Calculated properties

Compound; Symmetry; Functional; Remark; Mixing energy relative to Ag3PS4 and Ag3PTe4 in the Pmn21 structure [meV atom⁻¹]
Ag3PTe2S2; Pc; LDA; doubtful: it includes the strain energy of another functional's geometry; 27.81